* Al3 Pt7 (space group C2/m): r2SCAN optical reflectivity R at 450 nm 56 %, optical reflectivity R at 550 nm 56 %, optical reflectivity R at 633 nm 56 %, optical reflectivity R at 650 nm 56 %
* Au3 Cu2 Zn4 (space group C2/m): r2SCAN optical reflectivity R at 450 nm 62 %, optical reflectivity R at 550 nm 67 %, optical reflectivity R at 633 nm 72 %, optical reflectivity R at 650 nm 74 %
* Ca1 Rh1 Sr1 Zn1 (space group R3m): r2SCAN+rVV10 optical reflectivity R at 450 nm 48 %, optical reflectivity R at 550 nm 52 %, optical reflectivity R at 633 nm 50 %, optical reflectivity R at 650 nm 51 %
* Ag3 In1 Zn3 (space group P6₃/m): r2SCAN optical reflectivity R at 450 nm 72 %, optical reflectivity R at 550 nm 67 %, optical reflectivity R at 633 nm 66 %, optical reflectivity R at 650 nm 66 %